Simulation summary

crystal  space group  case  functional  calculated band-gap energy [eV]
C₂H₆Cd  P2₁/c  +4.5% shear strain between [010] and [100]  sX-LDA  4.03